crystal; space group; theory; result
Bi₂Ca₂Sr; Pnma, no. 62; r2SCANh; calculated bandgap 1.0 eV
PaScF₈; P4/mcc, no. 124; r2SCAN meta-GGA; mean atomic volume 12 Å³/atom